Task: estimate the DFT-r2SCAN result for an H atom (neighbours Ga at 1.54 Å (which has 3 O); nearest O at 2.70 and 2.80 Å) at an O vacancy holding one H (charge -1; as H on metal; the missing O was bonded to 2 In and 1 Ga; nearest metals In at 1.8 Å, Ga at 2.1 Å, In at 2.4 Å, In at 3.5 Å and Ga at 3.5 Å) in InGaZnO<sub>4</sub> (amorphous, quench rate = 270 K/ps) (remark: such values missed their lab check, which had only other elements; a learned potential made the glass; it may ionize in a larger cell; metals trap two of the electrons, and in HSE06 such forms are almost never as stable as charge +1).
Answer: C_Q(²H) 0.080 MHz and electric field gradient asymmetry parameter 0.01